We ran r2SCAN on NiPtAs4 (P21/c) and found that its C$_{11}$ is 304 GPa, its C$_{12}$ is 53.0 GPa, its C$_{13}$ is 54.0 GPa, its C$_{22}$ is 300 GPa, its C$_{23}$ is 52.9 GPa and its C$_{33}$ is 301 GPa.